{"compound": "ZrTiGe2", "space_group": "Amm2", "system": "+2% biaxial strain in the (001) plane", "method": "RPBE", "N(E) within ~0.2 eV of EF [states/eV per atom]": 0.464}
{"compound": "VGe3", "space_group": "Pm-3n", "method": "LDA", "N(E) within ~0.2 eV of EF [states/eV per atom]": 0.683, "DOS spin polarization near EF [%]": -34.21, "maximum site-projected spin moment [μ_B]": 1.268}
{"compound": "Ru2PtAgAl2", "space_group": "P4mm", "system": "lattice parameters set to Ru2PtCuAl2 values", "method": "PBE", "N(E) within ~0.2 eV of EF [states/eV per atom]": 0.532, "DOS spin polarization near EF [%]": 6.24, "maximum site-projected spin moment [μ_B]": 1.225}
{"compound": "PtCd2Zn", "space_group": "P4/mmm", "system": "+1% [001] uniaxial strain", "method": "optB88-vdW", "N(E) within ~0.2 eV of EF [states/eV per atom]": 0.371, "mean carrier speed at the Fermi energy [10⁵ m/s]": 9.394, "applied uniaxial stress (σ > 0 for tension) [GPa]": 0.815}
{"compound": "BiMnO3", "space_group": "Pm-3m", "method": "rev-vdW-DF2", "remark": "doubtful", "N(E) within ~0.2 eV of EF [states/eV per atom]": 0.303}
{"compound": "InGa2Bi3", "space_group": "P3m1", "system": "+2.25% biaxial strain in the (10-10) plane", "method": "MS2", "N(E) within ~0.2 eV of EF [states/eV per atom]": 0.143}
{"compound": "SnCdSe2", "space_group": "P4/mmm", "system": "+2.4% uniaxial strain along [001]", "method": "PBE", "remark": "doubtful: the differences between the cells may be largely numerical noise or rounding", "N(E) within ~0.2 eV of EF [states/eV per atom]": 0.207}
{"compound": "TaNbCN", "space_group": "P4/mmm", "system": "+1.5% [001] uniaxial strain", "method": "r²SCAN", "N(E) within ~0.2 eV of EF [states/eV per atom]": 0.386, "mean carrier speed at the Fermi energy [10⁵ m/s]": 8.512, "E_strained − E_unstrained [meV atom⁻¹]": 4.651, "applied uniaxial stress (σ > 0 for tension) [GPa]": 8.753}
{"compound": "PbSiCSn", "space_group": "P3m1", "method": "r²SCAN", "N(E) within ~0.2 eV of EF [states/eV per atom]": 0.275}
{"compound": "Ti2ZrMoSi4", "space_group": "Pm", "system": "-3% [001] uniaxial strain", "method": "PW91", "N(E) within ~0.2 eV of EF [states/eV per atom]": 0.599}
{"compound": "MgPd", "space_group": "Pm-3m", "system": "lattice parameters set to MgAu values", "method": "PBE", "N(E) within ~0.2 eV of EF [states/eV per atom]": 0.484, "mean carrier speed at the Fermi energy [10⁵ m/s]": 7.932}
{"compound": "WZrSeTe3", "space_group": "P3m1", "system": "-1.5% [1-100] uniaxial strain", "method": "WC", "N(E) within ~0.2 eV of EF [states/eV per atom]": 0.358}